First-principles data

Within r2SCAN with HSE06 band edges, Ti-site W in anatase titanium dioxide in I4_1/amd, No. 141 (in the growth that favours it most) (remark: further charges may be stable) is found to have a formation energy (charge +2, Fermi level at VBM) of -6.42 eV. Sc2Co2Si in Immm, No. 71 was studied in r2SCAN + spin-orbit coupling, where its magneto-crystalline anisotropy energy density K_MCA equals 0.28 MJ/m³ and its MAE equals 0.067 meV per magnetic atom. Within r2SCAN, Zn4P6ON12 in I-43m (at 300 K) is found to have an ω at 50% κph accumulation of 69 cm⁻¹ and an ω at 90% κph accumulation of 119 cm⁻¹. BaLa2Pt in R3m, No. 160 was studied in r2SCAN, where its ωp equals 1.67 eV, its RMS Fermi velocity equals 2.38 ×10⁵ m/s, its bulk resistivity × electron mean free path equals 45.7 ×10⁻¹⁶ Ω m², its ωp,min equals 1.41 eV, its highest plasma frequency ωp in any direction equals 1.79 eV and its best-axis ρλ equals 42.6 ×10⁻¹⁶ Ω m². Within HSE06 + spin-orbit coupling, p-type conduction in Y4SnTe4 in C2/m, No. 12 is found to have a thermoelectric power at 300 K and a carrier density of 1e+20 cm⁻³ of -1 μV K⁻¹. MgMnFeO4 in P4122 was studied in r2SCAN, where its Curie point temperature equals 93 K, its mean-field critical temperature equals 188 K, its paramagnetic Curie temperature θp equals -229 K, its spin-wave bandwidth equals 27 meV, its quadratic spin-wave dispersion coefficient equals 256 meV Å² and its micromagnetic exchange stiffness equals 1.4 pJ/m. Ni2Pt8Ga in C2/m, No. 12 was studied in r2SCAN + spin-orbit coupling, where its orbital magnetic moment of nickel with spins along the b axis equals 0.008 μ_B and its orbital moment per Ni atom for M ∥ [1 0 0.56] equals 0.019 μ_B. Within r2SCAN, CrCoRu2 in P4/mmm is found to have an average chromium spin moment with its induced spin polarisation included of 2.53 μ_B and an average cobalt spin moment with its induced spin polarisation included of 1.51 μ_B. Within r2SCAN, a neutral vacant Ti site in bismuth titanate in Pc, No. 7 (site 2a at 0.83 0.25 0.49, Ti-rich) is found to have a Δμ_tot of 2 μ_B. 193Ir Mössbauer spectroscopy of W2Ru5Ir in I4/mmm, No. 139 was studied in r2SCAN, where its Ir quadrupole splitting equals 0.11 mm/s. Within GW (G0W0@r2SCAN), BaPdS2 in Cmcm, No. 63 is found to have a computed band gap Eg of 1.2 eV. a-Ni55P23Ta17W5 was studied in r2SCAN (remark: a learned potential made the glass; the density missed its lab check), where its mean coordination by solid-angle shells equals 11.583 and its mean bond length by solid-angle shells equals 2.563 Å.